Within HISS, PdNiGe2(010) surface (P21/m, No. 11) (film 5.3 angstroms in thickness) is found to have a calculated band-gap energy of 0.00 eV.